Computed values

* lead zirconate (Pbam), rhenium incorporated on the lead sublattice, 4h Wyckoff site, 8 O neighbours, mean distance 2.73 Å: DFT-HSE06 (remark: spin-orbit coupling matters here, and is left out; less sure for a partly filled d or f shell; the host's gap is unsure) (+4/+3) defect level above the top of the valence band 1.88 eV, (+4/+3) defect level below the bottom of the conduction band 2.04 eV, (+3/+2) defect level above the top of the valence band 2.13 eV, (+3/+2) defect level below the bottom of the conduction band 1.80 eV, (+2/0) defect level above the top of the valence band 2.41 eV, (+2/0) defect level below the bottom of the conduction band 1.51 eV
* Mg1 Se4 Zn3 (P-43m), rhenium incorporated on the zinc sublattice, atomically ordered alloy: DD-RSH-CAM (remark: spin-orbit coupling matters here, and is left out; less sure for a partly filled d or f shell; a charge may not be stable) (+3/+2) defect level above the top of the valence band 0.29 eV, (+3/+2) defect level below the bottom of the conduction band 3.08 eV
* cubic yttrium oxide, titanium incorporated on the yttrium sublattice, most stable configuration of each charge state: DFT-r2SCAN (remark: not checked against measurements) (0/-1) defect level above the top of the valence band 4.54 eV, pressure coefficient of ε(0/-1) − EV 41 meV/GPa, pressure coefficient of the depth of the (0/-1) charge transition level below the conduction band edge -14 meV/GPa
* rhombohedral bismuth telluride (R-3m), lead incorporated on the bismuth sublattice: HSE06 + a hydrogenic model with r2SCAN's band mass (remark: spin-orbit coupling matters here, and is left out; this method missed its lab check) (0/-1) defect level above the top of the valence band 0.00 eV, (0/-1) defect level below the bottom of the conduction band 0.86 eV
* two Cl atoms substituting for neighbouring S atoms in the same atomic plane of free-standing monolayer 2H-MoS2: DFT-HSE06 (remark: such values missed their lab check) (0/-1) defect level above the top of the valence band 2.35 eV, (0/-1) defect level below the bottom of the conduction band -0.13 eV, ε(0/-1) vs. vacuum -4.03 eV
* 3C-silicon carbide (F-43m), silver incorporated on the silicon sublattice, total magnetization (μB): 3 for q = 0, 2 for q = -1: DFT-r2SCAN (remark: the spin is unsure; this method missed its lab check) (0/-1) defect level above the top of the valence band 1.28 eV, (0/-1) defect level below the bottom of the conduction band 0.44 eV
* 2H-aluminum nitride, complex formed by silicon incorporated on the aluminum sublattice and yttrium incorporated on the aluminum sublattice, most stable configuration of each charge state: DFT-HSE06 (remark: not checked against measurements) (0/-1) defect level above the top of the valence band 5.37 eV, pressure coefficient of ε(0/-1) − EV 20 meV/GPa, pressure coefficient of the depth of the (0/-1) charge transition level below the conduction band edge 24 meV/GPa
* α-alumina (R-3c), complex formed by calcium incorporated on the aluminum sublattice and silicon incorporated on the aluminum sublattice, most stable configuration of each charge state: DFT-HSE06 (remark: its two charges lie on unlike sites or axes; not checked against measurements) (0/-2) defect level above the top of the valence band 7.37 eV, pressure coefficient of ε(0/-2) − EV 42 meV/GPa, pressure coefficient of the depth of the (0/-2) charge transition level below the conduction band edge 9 meV/GPa